Simulation summary

Q: What does LAK give for ordered Zr0.5Hf0.5Mo2N3 in P-3m1 (-3% uniaxial strain parallel to [0001])?
A: The density of states within about 0.4 eV of the Fermi level is 0.336 states/eV per atom.

Q: What does DFT-PBEsol give for zinc-blende ZnS in F-43m?
A: The density is 4.224 g/cm³, the mean distance to the nearest neighbour is 2.317 Å, the lattice constant a is 5.351 Å and the mean distance from the S site to its 4 nearest neighbours is 2.317 Å.
Experiment gives it a density of 4.079 g/cm³ (sphalerite) and a = 5.423 Å (sphalerite, containing 0.16 wt% Fe).

Task: estimate the PET-OMat-S (machine-learned potential) result for PbCaH4 in Pmn2_1.
Answer: volume 13.1 Å³/atom

Q: What does DFT-PBE give for HfTaNb2N4 in C2/m (+1% uniaxial strain parallel to [100])?
A: The volume is 11.1 Å³/atom.

Task: estimate the DFT-r2SCAN result for a 2D slab of WReS2Se2 (remark: doubtful).
Answer: work function 4.67 eV

Task: estimate the SCAN result for InAl5N6 in P3m1 (under an applied pressure of 15 GPa).
Answer: volume 10.4 Å³/atom

Task: estimate the PBE+D3(BJ) result for alpha-BeBr2.
Answer: computed band gap 5.34 eV

Q: What does PET-OMat-S (machine-learned potential) give for NbW2MoSi8 in Cmmm?
A: The volume is 13.9 Å³/atom.